Computed values

Formula & Symmetry & System & Theory & Calculated band gap [eV] \\
\hline
CaC2 (calcium acetylide) & I4/mmm & under biaxial strain of +2.4% in the (100) plane & HSE06@PBE & 2.49 \\